First-principles data

When adsorbed AlH2(CH2CHCH2) on Al/Ir-terminated IrAl(110) is calculated with RPBE//rev-vdW-DF2 (remark: the same calculation in rev-vdW-DF2 missed its lab check on binding energies; a bond is so stretched that an adsorbate may be little more than its pieces), the Gibbs adsorption energy within the harmonic approximation at 200 °C and 10 Pa is -1.64 eV, the Gibbs adsorption energy within the harmonic approximation at 300 °C and 10 Pa is -1.38 eV and the Gibbs adsorption energy within the harmonic approximation at 400 °C and 10 Pa is -1.13 eV.